Calculated properties

HSE06 on r2SCAN geometries run on I-doped ZnO (P63mc, 6.25% of O sites substituted, 2.6×10²¹ cm⁻³), neutral dopants arranged periodically, fixed undoped r2SCAN cell, without spin-orbit interaction (remark: this method missed its lab check; the mass is rough, as the band is strongly mixed) finished: optical effective mass of the electrons = 0.545 m_e, unscreened plasma energy = 2.59 eV
LAK on r2SCAN geometries run on rhombohedral InGaZnO4 (R3m) with La substituting for 25% of the Zn (3.1×10²¹ dopants per cm³), Ga and Zn on separate crystal planes, periodically arranged neutral dopants, cell fixed to the undoped r2SCAN one, spin-orbit interaction omitted (remark: the same calculation in HSE06 missed its lab check) finished: optical effective mass of the electrons = 0.667 m_e, unscreened plasma energy = 2.52 eV
HSE06 on r2SCAN geometries run on rhombohedral InGaZnO4 (R3m) with Y substituting for 25% of the Zn (3.1×10²¹ dopants per cm³), Ga and Zn on separate crystal planes, periodically arranged neutral dopants, cell fixed to the undoped r2SCAN one, spin-orbit interaction omitted (remark: this method missed its lab check) finished: optical effective mass of the electrons = 0.613 m_e, unscreened plasma energy = 2.63 eV
TASK on r2SCAN geometries run on 4.5×10²⁰ cm⁻³ Bi-doped SiC (polytype 3C, F-43m, C-site dopant fraction 0.926%), neutral dopants arranged periodically, fixed undoped r2SCAN cell, without spin-orbit interaction (remark: the same calculation in HSE06 missed its lab check; the mass is rough, as the band is strongly mixed) finished: optical effective mass of the electrons = 0.305 m_e, unscreened plasma energy = 1.42 eV
TASK on r2SCAN geometries run on zinc-blende SiC (3C, F-43m) with 3.12% Bi substitution on the C sublattice (1.5×10²¹ dopants/cm³), neutral dopants arranged periodically, fixed undoped r2SCAN cell, without spin-orbit interaction (remark: the same calculation in HSE06 missed its lab check; the mass is rough, as the band is strongly mixed) finished: optical effective mass of the electrons = 0.336 m_e, unscreened plasma energy = 2.49 eV
LAK on r2SCAN geometries run on In2O3 (Ia-3) with Nb on 6.25% of the In sites (1.9×10²¹ cm⁻³), periodic array of neutral dopants, site beside 6 O, at the undoped r2SCAN lattice, site symmetry 2, no spin-orbit coupling (remark: the same calculation in HSE06 missed its lab check; another form is close in energy, and other methods may prefer it) finished: optical effective mass of the electrons = 0.551 m_e, unscreened plasma energy = 2.19 eV
r2SCAN run on rhombohedral InGaZnO4 (R3m) with Nb substituting for 11.1% of the In (1.4×10²¹ dopants per cm³), Ga/Zn layer-ordered crystal, periodic neutral dopants on Cs sites, pristine r2SCAN cell, no SOC (remark: the same calculation in HSE06 missed its lab check; another form is close in energy, and other methods may prefer it; the mass is rough, as the band is strongly mixed) finished: optical effective mass of the electrons = 0.589 m_e, unscreened plasma energy = 1.79 eV
HSE06 on r2SCAN geometries run on La-doped ZnO (P63mc, 6.25% of Zn sites substituted, 2.6×10²¹ cm⁻³), neutral dopants arranged periodically, fixed undoped r2SCAN cell, without spin-orbit interaction (remark: this method missed its lab check) finished: optical effective mass of the electrons = 0.532 m_e, unscreened plasma energy = 2.62 eV
r2SCAN run on hexagonal SiC (4H, P6₃mc) with 3.0×10²¹ As atoms/cm³ occupying 6.25% of the Si positions, charge-neutral periodic doping, quasicubic site bonded to 4 carbon atoms, cell fixed to the undoped r2SCAN lattice, dopant site symmetry 3m, no spin-orbit interaction (remark: the same calculation in HSE06 missed its lab check; another form is close in energy, and other methods may prefer it) finished: optical effective mass of the electrons = 0.522 m_e, unscreened plasma energy = 2.83 eV
r2SCAN run on GaAs (F-43m) at a substitutional Se doping level of 8.1×10²⁰ cm⁻³ (As-site dopant fraction x = 3.7%), neutral dopants arranged periodically, fixed undoped r2SCAN cell, without spin-orbit interaction (remark: the same calculation in HSE06 missed its lab check; the sampled k-points may miss some valleys) finished: optical effective mass of the electrons = 0.212 m_e, unscreened plasma energy = 2.30 eV
LAK on r2SCAN geometries run on c-Ge (Fd-3m) at a substitutional P doping level of 3.4×10²⁰ cm⁻³ (atomic fraction 0.781%), neutral dopants arranged periodically, fixed undoped r2SCAN cell, without spin-orbit interaction, Ec evaluated at L (remark: the same calculation in HSE06 missed its lab check; the mass is rough, as the band is strongly mixed; the sampled k-points may miss some valleys) finished: optical effective mass of the electrons = 0.168 m_e, unscreened plasma energy = 1.68 eV
r2SCAN run on As-doped SnO2 (P42/mnm, 6.25% of Sn sites substituted, 1.7×10²¹ cm⁻³), neutral dopants arranged periodically, fixed undoped r2SCAN cell, without spin-orbit interaction (remark: the same calculation in HSE06 missed its lab check; the mass is rough, as the band is strongly mixed) finished: optical effective mass of the electrons = 0.474 m_e, unscreened plasma energy = 2.24 eV
LAK on r2SCAN geometries run on B-doped ZnO (P63mc, 6.25% of Zn sites substituted, 2.6×10²¹ cm⁻³), neutral dopants arranged periodically, fixed undoped r2SCAN cell, without spin-orbit interaction (remark: the same calculation in HSE06 missed its lab check; the mass is rough, as the band is strongly mixed) finished: optical effective mass of the electrons = 0.694 m_e, unscreened plasma energy = 2.29 eV
TASK on r2SCAN geometries run on zinc-blende SiC (3C, F-43m) with 6.25% Te substitution on the Si sublattice (3.0×10²¹ dopants/cm³), neutral dopants arranged periodically, fixed undoped r2SCAN cell, without spin-orbit interaction (remark: the same calculation in HSE06 missed its lab check) finished: optical effective mass of the electrons = 0.454 m_e, unscreened plasma energy = 4.29 eV
TASK on r2SCAN geometries run on ZnO (P63mc) with Mo on 2.08% of the Zn sites (8.8×10²⁰ cm⁻³), periodic array of neutral dopants, at the undoped r2SCAN lattice, no spin-orbit coupling (remark: the same calculation in HSE06 missed its lab check) finished: optical effective mass of the electrons = 0.535 m_e, unscreened plasma energy = 2.13 eV
r2SCAN run on SnO2 (P42/mnm) with As on 4.17% of the Sn sites (1.1×10²¹ cm⁻³), periodic array of neutral dopants, at the undoped r2SCAN lattice, no spin-orbit coupling (remark: the same calculation in HSE06 missed its lab check; the mass is rough, as the band is strongly mixed) finished: optical effective mass of the electrons = 0.433 m_e, unscreened plasma energy = 1.91 eV
LAK on r2SCAN geometries run on InGaZnO4 (R3m) with H on 1.56% of the O sites (7.7×10²⁰ cm⁻³), crystal with Ga and Zn in separate layers, periodic array of neutral dopants, site beside 1 Ga and 3 Zn, at the undoped r2SCAN lattice, no spin-orbit coupling (remark: the same calculation in HSE06 missed its lab check) finished: optical effective mass of the electrons = 0.433 m_e, unscreened plasma energy = 1.56 eV
TASK on r2SCAN geometries run on rhombohedral InGaZnO4 (R3m) with Hf substituting for 25% of the Ga (3.1×10²¹ dopants per cm³), Ga and Zn on separate crystal planes, periodically arranged neutral dopants, cell fixed to the undoped r2SCAN one, spin-orbit interaction omitted (remark: the same calculation in HSE06 missed its lab check) finished: optical effective mass of the electrons = 0.633 m_e, unscreened plasma energy = 2.58 eV
LAK on r2SCAN+rVV10 geometries run on Re-doped 2H-MoSe2 (P63/mmc) with 2% of Mo sites substituted (3.2×10²⁰ cm⁻³), layered crystal in bulk form, neutral dopant superlattice, r2SCAN+rVV10 cell parameters of the undoped host, SOC excluded (remark: the same calculation in HSE06 missed its lab check; the sampled k-points may miss some valleys) finished: optical effective mass of the electrons = 0.652 m_e, unscreened plasma energy = 0.826 eV
HSE06 on r2SCAN geometries run on InAs (F-43m) with Sn on 3.12% of the In sites (5.6×10²⁰ cm⁻³), periodic array of neutral dopants, at the undoped r2SCAN+rVV10 lattice, no spin-orbit coupling (remark: this method missed its lab check; the sampled k-points may miss some valleys) finished: optical effective mass of the electrons = 0.237 m_e, unscreened plasma energy = 1.80 eV
TASK on r2SCAN geometries run on β-Ga2O3 (C2/m) with Sn on 4.17% of the Ga sites (1.6×10²¹ cm⁻³), periodic array of neutral dopants, site beside 6 O, at the undoped r2SCAN lattice, site symmetry m, no spin-orbit coupling (remark: the same calculation in HSE06 missed its lab check) finished: optical effective mass of the electrons = 0.499 m_e, unscreened plasma energy = 2.09 eV
HSE06 on r2SCAN geometries run on GaAs (F-43m) at 6.25% S occupancy of the As site (1.4×10²¹ S atoms per cm³), neutral dopants arranged periodically, fixed undoped r2SCAN cell, without spin-orbit interaction (remark: this method missed its lab check; the sampled k-points may miss some valleys) finished: optical effective mass of the electrons = 0.246 m_e, unscreened plasma energy = 2.78 eV